Simulation summary

compound  symmetry  system  method  remark  result
amorphous phase of In-Ga-Zn-O with 5:1:6 cation stoichiometry  -  O atom (neighbours Zn at 1.99 Å (which has 4 O), In at 2.12 Å (5 O), In at 2.16 Å (5 O)), undefected host, quenched structure no. 2  HSE06 ΔSCF on r²SCAN geometries  not checked against measurements; a learned potential made the glass  core-electron binding energy shift ΔCEBE of O 1s from the O mean in the defect-free film -0.49 eV
alpha-Al2O3  R-3c  P on Al's site  G₀W₀@r²SCAN + r²SCAN relaxation energies  the host's gap may be too narrow; not converged with the cell's size; not checked against measurements  transition level (2+/0) above Ev 5.47 eV; acceptor level (0/-) above Ev 7.13 eV; double acceptor level (-/2-) above Ev 6.98 eV
a-InZnO (In:Zn = 1:3)  -  O atom (neighbours Zn at 1.92 Å (which has 3 O), Zn at 2.05 Å (4 O), Zn at 2.06 Å (4 O), In at 2.18 Å (5 O); 2.78 Å from the defect) at an O vacancy (charge +2; the missing O was bonded to 4 Zn; nearest metals Zn at 2.4 Å, Zn at 2.5 Å, Zn at 2.5 Å, Zn at 2.6 Å and Zn at 2.8 Å), 1 eV line broadening, absolute energy scale set by the measured peak of ZnO  r²SCAN with half a core hole  such values missed their lab check; a learned potential made the glass  oxygen K-edge XAS onset (0.25 Mb cross-section threshold) 531.54 eV; O K-edge XAS centroid (528–548 eV) 538.68 eV; oxygen K-edge absorption peak energy (1st of 4 peaks) 534.5 eV; position of the 2nd of 4 oxygen K-edge absorption peaks 540.5 eV; energy of the 3rd of 4 absorption maxima at the oxygen K edge 543.2 eV; 4th peak energy in O K-XANES (of 4 peaks) 546.1 eV
bare Co(0001)  -  Cl atom (bonded to 3 Co of the surface) of the adsorbed product of the step MoOCl4 → MoOCl3* + Cl*, coverage 1.19 per nm²  PBEsol ΔSCF on r²SCAN+rVV10 geometries  not checked against measurements; the product may have lower forms  Cl 2p3/2 XPS chemical shift referenced to Cl bonded to Mo in the free MoOCl4 molecule after addition of the adsorbate-free surface's work function -2.04 eV
pristine NiAl(110)  -  intact adsorbed acetone, adsorbed at a surface density of 1.08 × 10¹⁴ per cm²  r²SCAN on r²SCAN+rVV10 geometries  -  work function with the adsorbate present 4.28 eV
gaseous pentamethylcyclopentadiene (C5Me5H)  -  C atom (bonded to 3 C; C-C 1.35 to 1.51 Å; one of 2 alike), isolated molecule  RPBE ΔSCF on r²SCAN+rVV10 geometries  -  binding energy Eb of the carbon 1s level with respect to the vacuum level on a scale anchored to one measured peak 289.17 eV; C 1s BE shift from C with 4 bonded H neighbors in CH4 vapor -1.67 eV
*SiH4 → *SiH3 + *H on Ru(0001) predosed with oxygen to 7.9 atoms nm⁻²  -  simulation cell of 1.02 nm² in the surface plane  RPBE//rev-vdW-DF2  not checked against measurements; it may split as it lands  reaction energy E_rxn, non-interacting separate adsorbates -0.10 eV
bixbyite In2O3  -  (V_In–Zn_In) defect complex, charge -1, spin 1/2, on the In site with 6 O at a mean 2.18 Å and the In site with 6 O at a mean 2.19 Å, about C1 symmetry, nucleus: In with 6 O at 2.14 to 2.35 Å, 3.21 Å from the atom with the most spin  DD-PBE0 on HSE06 geometries  the isotropic part lacks core polarization  ¹¹⁵In isotropic hyperfine constant -36.2 MHz; ¹¹⁵In dipolar hyperfine coupling T (A∥ = A_iso + 2T) -0.63 MHz
NiSi  Pnma  MnP-type structure, axes b < a < c, in tension along [110], other stresses relaxed  PBEsol  not well converged with the k-mesh, so an early peak may not be real  true stress at 12.5% tensile strain 19.6 GPa; true stress at 12.8% tensile strain 19.3 GPa; true stress at 13.1% tensile strain 7.35 GPa; true stress at 13.8% tensile strain 6.00 GPa; true stress at 15% tensile strain 4.62 GPa
gaseous Mo(CO)6  -  name: hexacarbonylmolybdenum  ωB97M-V//ωB97X-D3(BJ)  -  Mo(4d) character of the hole left by vertical ionisation 66 %; O(2p) character of the hole left by vertical ionisation 20 %; C(2p) character of the hole left by vertical ionisation 13 %; root-mean-square (RMS) radius of the orbital from which the electron is removed in vertical ionization 1.9 Å
elementary step Hf(NH2)Cl* → Hf(NH2)* + Cl* at the Hf/N-terminated (100) surface of HfN  -  -  r²SCAN+rVV10//rev-vdW-DF2  the same calculation in rev-vdW-DF2 missed its lab check; the program warned about an electronic state  intrinsic activation energy of the surface step, from the adsorbed reactant 1.19 eV
amorphous-phase Ga2O3  -  O atom (bonded to 3 Ga; 3.38 Å from the defect) at interstitial H (charge +1; as a hydroxyl; nearest metals Ga at 2.3 Å, Ga at 2.4 Å, Ga at 2.5 Å, Ga at 2.7 Å and Ga at 3.1 Å)  r2SCAN  such values missed their lab check; a learned potential made the glass  ¹⁷O QCC (C_Q) 3.93 MHz; electric-field-gradient (EFG) asymmetry η 0.27
monoclinic ZrO2  No. 14  La_i center, at the lowest point of the migration energy curve  PBEsol  a rival form or path lies close; not checked against measurements  P_min (q = +3, EF at VBM), lowest principal value of the elastic dipole tensor Pij (P > 0 for expansion) 26.6 eV; intermediate principal component of the defect elastic dipole in charge state +3, Fermi energy at the valence-band maximum, positive for a defect that expands the host 30.9 eV; largest eigenvalue of the defect force-dipole tensor at charge +3, with the Fermi level at the valence band edge (positive when the defect expands the lattice) 45.9 eV
Ge-substituted rutile TiO2 (1 Ge_Ti per 8-f.u. cell)  -  epitaxial (110) film fully strained on a SnO2 substrate, P1 phase, parent rutile axes a ≤ b  LDA  the same calculation in PBEsol on the r2SCAN+rVV10 structure missed its lab check; for one orientation of the dopants  ion-clamped dielectric constant in the a direction 6.52; bb component of the electronic dielectric tensor 6.54; c-axis electronic dielectric constant 7.12
bare (110)-oriented tungsten surface  -  Ru atom (in C8H8O2Ru; bonded to 6 C, and to 2 W of the surface) of reacted tricarbonyl(1,3-cyclohexadiene)ruthenium (split into C8H8O2Ru (on W) and CO (on W)), adsorbed at a surface density of 0.88 × 10¹⁴ per cm²  r²SCAN ΔSCF on r²SCAN+rVV10 geometries  not checked against measurements; other products may be lower; less sure for a transition metal in a compound  core-level Ru 3d5/2 binding-energy shift (relative to Ru bonded to 7 C in gaseous Ru(chd)(CO)3, after adding the adsorbate-free surface's work function) -2.37 eV; initial-state part of the Ru 3d5/2 shift (relative to Ru bonded to 7 C in gaseous Ru(chd)(CO)3, after adding the adsorbate-free surface's work function) 0.21 eV; final-state (screening) part of the Ru 3d5/2 shift (relative to Ru bonded to 7 C in gaseous Ru(chd)(CO)3, after adding the adsorbate-free surface's work function) -2.58 eV
a-GaZnO (Ga:Zn = 1:1)  -  36 Zn atoms, undefected host, quenched structure no. 2  r2SCAN  not checked against measurements; a learned potential made the glass  rms deviation of per-atom initial-state Zn 1s shifts from their mean 0.32 eV; initial-state min(EB) − ⟨EB⟩ for Zn 1s -0.60 eV; maximum ΔEB(Zn 1s) (initial-state, relative to the atoms' mean) 0.70 eV
CH2NH2 on (110)-oriented tetragonal MoSi2 with a mixed Mo/Si terminating layer  -  -  r²SCAN+rVV10//rev-vdW-DF2  the same calculation in rev-vdW-DF2 missed its lab check  energy of formation from CH4(g), NH3(g) and H2(g) 0.57 eV
bare Cu(111)  -  reaction [C6H6N]* + Hf(NO3)4 → NO3* + [C6H6N]Hf(NO3)3 at a full inhibitor layer of aniline (bound by aniline → C6H6N* + ½ H2; 5.4 per nm²), less one molecule per cell,, 1.48 nm² cell, gas at 10 Pa  transition-state theory on rev-vdW-DF2//r²SCAN+rVV10  not checked against measurements; a higher saddle may lie on the way; a surface atom is drawn up, over an unknown barrier; an unconfirmed saddle; with estimated vibrations  lg(r_net / s⁻¹) per site, competing pathways excluded, T = 150 °C -29.5; lg(r_net / s⁻¹) per site, competing pathways excluded, T = 250 °C -24.1; lg(r_net / s⁻¹) per site, competing pathways excluded, T = 350 °C -20.3
ZnO (P63mc) with H on 6.25% of the O sites (2.6×10²¹ cm⁻³)  -  periodic array of neutral dopants, at the undoped r2SCAN lattice, site symmetry 3m, no spin-orbit coupling  LAK on r²SCAN geometries  the same calculation in HSE06 missed its lab check; another form is close in energy, and other methods may prefer it; the Fermi level is uncertain  Fermi level relative to the valence band maximum 2.975 eV; increase in the optical absorption threshold energy 1.738 eV
hexagonal CdS  -  Na_Cd center  r²SCAN+rVV10  -  unpaired electron count at charge +1 0.0; unpaired electron count at charge 0 1; unpaired electron count at charge -1 0.0
Si(111) with a full layer of H, one on each top Si atom  -  etch step (*Si)3SiH + MeOH(g) → (*Si)3Si(OCH3) + H2(g) (MeOH replacing H), lateral cell area of 1.15 nm²  rev-vdW-DF2//r²SCAN+rVV10  not checked against measurements  energy of adsorption before the reaction step (negative if bound) -0.17 eV; reaction energy ΔE = E(separated products) − E(separated reactants) -0.70 eV; E(adsorbed products) − E(separated reactants) -0.76 eV; energy to desorb the gaseous product 0.06 eV
reactant complex of the gas-phase reaction Hf(CH3O)3Cp + Si(NH2)4 → Hf(CH3O)3(NH2) + Si(NH2)3(cyclo[CHCHCHCHCH])  -  singlet; second reactant: a molecular model of an amino group; surface modeled: silicon nitride  PBE0-D3(BJ)//ωB97X-D3(BJ)  not checked against measurements  enthalpy relative to the separated reactants at 298 K -46.9 kJ/mol
RuO on Al-terminated RuAl(100)  -  -  rev-vdW-DF2  -  shortest interfacial Ru–Al bond, adsorbate Ru to surface Al 2.36 Å; shortest Ru_ads–Ru_surf distance 2.89 Å; shortest interfacial O–Al bond, adsorbate O to surface Al 1.91 Å; Ru-O bond length of the adsorbed species 2.00 Å
amorphous sp²-BN  -  one Xe atom, in one cell's bottleneck window, ringed by 8 boron and 8 nitrogen atoms, centered 2.3 Å from the nearest atom of the unperturbed matrix, closest approach 2.69 Å between xenon and boron  transition-state theory on r²SCAN+rVV10  not checked against measurements; the glass is a bond-switching model; uncertain by an order of magnitude or more; a real film may be far more permeable  common logarithm of that cell's permeation coefficient in mol/(m s Pa) for a dilute gas at 25 °C -88.2; common logarithm of that cell's permeation coefficient in mol/(m s Pa) for a dilute gas at 200 °C -61.1; common logarithm of that cell's permeation coefficient in mol/(m s Pa) for a dilute gas at 400 °C -47.3
amorphous InGaZnO4  -  Ga atom (bonded to 4 O; 3.10 Å from the defect) at an O vacancy holding two H (charge 0; as two H on metals; the missing O was bonded to 2 Ga and 1 Zn; nearest metals Ga at 1.9 Å, Zn at 2.1 Å, Ga at 2.5 Å, Ga at 3.1 Å and Zn at 3.4 Å)  r2SCAN  not checked against measurements; a learned potential made the glass; with the core hole its sign may differ  ΔEB(Ga 1s, initial state) with respect to the pristine-film Ga average 0.18 eV; ΔEB(Ga 1s, initial state) with respect to the same site in the defect-free cell 0.20 eV
t-HfO2  -  Mg_i center  DD-RSH-CAM  this charge state isn't settled  dNN(Mg–O) at q = +2 1.98 Å; dNN(Mg–O) at q = 0 1.95 Å
amorphous phase of In-Ga-Zn-O with 2:2:1 cation stoichiometry  -  O atom (bonded to 2 In and 1 Ga at 1.80 to 2.15 Å), undefected host, quenched structure no. 6  HSE06 on r²SCAN geometries  such values missed their lab check; a learned potential made the glass  ¹⁷O QCC (C_Q) 5.56 MHz
the gas-phase reaction Ir(Me-amd)(CO)2 → Ir(CO)2 + Me-amd  -  Me-amd: N,N'-dimethylacetamidinato  ωB97M-V//PBE0-D3(BJ)  not checked against measurements; unsure, as CCSD(T) disagrees; spin-orbit coupling is treated only roughly  ΔH_diss(298 K) of the bond 396.8 kJ/mol; reaction Gibbs energy, ΔrG, at T = 298 K and p = 1 bar 344 kJ/mol; reaction Gibbs energy, ΔrG, at T = 500 K and p = 1 bar 305 kJ/mol; reaction Gibbs energy, ΔrG, at T = 700 K and p = 1 bar 267 kJ/mol
gas-phase reaction GaH3(C2H4) → GaH3 + C2H4  -  -  a collision-limit estimate on ωB97M(2)//PBE0-D3(BJ)  not checked against measurements; a ligand is only loosely held; at the collision or kT/h limit  upper-bound log10 k(p→∞) at 400 °C, with k in s⁻¹ 13.1
the gas-phase ion-pair formation e⁻ + MnH2 → MnH⁺ + H⁻ + e⁻  -  -  PBE0-D3(BJ)//ωB97X-D3(BJ)  not checked against measurements  thermochemical onset at 0 K 9.32 eV
Si3N4(0001) (β phase, NH2: 6.0 nm⁻², NH: 6.0 nm⁻²)  -  C atom (in C4H10AlO; bonded to H, O and 2 C) of the adsorbed product of the step N-H* + AlMe2(OiPr) → N-AlMe(OiPr)* + CH4, adsorbed at a surface density of 0.67 × 10¹⁴ per cm²  r²SCAN ΔSCF on r²SCAN+rVV10 geometries  not checked against measurements; the product may have lower forms  C 1s binding energy shift relative to C bonded to H, O and 2 C in gas-phase AlMe2(OiPr) -1.67 eV; initial-state part of the C 1s shift (relative to C bonded to H, O and 2 C in gaseous AlMe2(OiPr)) -0.60 eV; final-state (screening) part of the C 1s shift (relative to C bonded to H, O and 2 C in gaseous AlMe2(OiPr)) -1.07 eV
gaseous dichlorodioxotungsten (WO2Cl2)  -  O atom (bonded to W; one of 2 alike), isolated molecule  RPBE ΔSCF on r²SCAN+rVV10 geometries  its lab check passed, but lacked some of these elements  binding energy Eb of the oxygen 1s level with respect to the vacuum level on a scale anchored to one measured peak 537.99 eV; O 1s BE shift from O with 2 bonded H neighbors in H2O vapor -1.91 eV